| compound | case | functional | remark | ΔBE(As 3d) vs. defect-free bulk [eV] |
|---|---|---|---|---|
| cubic gallium arsenide | N_i, charge +1, atom: As with 1 N at 1.90 Å and 3 Ga at 2.45 to 2.64 Å, 1.9 Å from the defect | HSE06 ΔSCF on r2SCAN geometries | such values missed their lab check; one k-point can split like atoms by about 0.3 eV | 1.03 |